DFT results

1. O2Ti2Zr (No. 65): r2SCAN meta-GGA shear modulus of elasticity 121 GPa, Young modulus 300 GPa
2. CaF2-type Ga2Pt: r2SCAN meta-GGA shear modulus of elasticity 23 GPa, Young modulus 66 GPa